With MACE-MPA-0 (machine-learned potential), we obtain for rhombohedral Zn3Al2Se6 [R3] a formation energy of -0.78 eV/atom.
With MACE-MPA-0 (machine-learned potential), we obtain for rhombohedral PdCuSn6 [R-3] a bulk modulus of 51 GPa.
Calculations on CdHg3Mg4S2Se6 [Cm] (+2% uniaxial strain along [010]) with HSE yield a longest distance from S to its first shell of neighbours of 2.599 Å and a mean transverse strain of -0.716 %.
Calculations on triclinic C14H16Cu2N8S4 [P-1] (at 2 gigapascals) with PBEsol+DMFT yield a largest lasting moment of a d shell in the paramagnet of 0.096 μB and a largest instantaneous moment of a d shell of 0.428 μB.
Calculations on monoclinic Cd2Zn4S2TeSe3 [Cm] (uniaxial [001] strain of -1%) with r²SCAN yield a mean electron effective mass of 0.13 m_e.
With GGA-PBEsol, we obtain for hexagonal Ti2HfC [P63/mmc] a formation energy of -0.49 eV/atom.
Calculations on orthorhombic Ni2C [Pnnm] with GGA-PBEsol yield a density of states within about 0.2 eV of the Fermi level of 0.241 states/eV per atom.
With PET-OMat-S (machine-learned potential), we obtain for trigonal TaOsAgO6 [P312] (biaxially strained by +2% in the (0001) plane, cell otherwise fixed) an energy relative to the unstrained cell of 8.715 meV/atom and a mean in-plane stress, positive in tension of 5.144 GPa.